Calculated properties

| crystal | space group | theory | compression modulus [GPa] |
|---|---|---|---|
| CsRb2Br3 | P-3m1 | N12 | 11 |
| CaZnSn | F-43m | HSE12 | 48 |
| Hf2S4BrCl3 | P1 | PET-MAD-S 1.6+D3(BJ) (machine-learned potential) | 24 |
| LiYPdGe | F-43m | SevenNet-0 (machine-learned potential) | 85 |
| CdP4 | P21/c | PET-OMAD-S (machine-learned potential) | 61 |
| ZnCd2Te3 | Cmc21 | bond-order (force field) | 42 |
| Sn3Ge2SiN8 | R3m | DFT-HSE06 | 233 |
| YScBi2O8 | P2 | DFT-PBEsol | 77 |
| RuPt3Ni2 | P3m1 | PET-OMat-S (machine-learned potential) | 234 |
| VNbSiGe | Pmm2 | PET-MAD-S 1.6 (machine-learned potential) | 149 |
| ScNbO4 | F-43m | vdW-DF3-opt1 | 77 |
| Na2Al2SeS3 | P1 | DFT-PBEsol | 23 |